RuH2(PF3)2(ads) → RuH2(PF3)(ads) + PF3(ads) on RuAl(100) with Al termination by rev-vdW-DF2 => transition-state Ru–P bond length for the bond being broken 3.89 Å, magnitude of the imaginary vibrational wavenumber at the saddle point, slab kept rigid 31 cm-1, Bader charge on the adsorbate in the transition state (net) -2.19 e, ZPE correction to the forward barrier -0.05 eV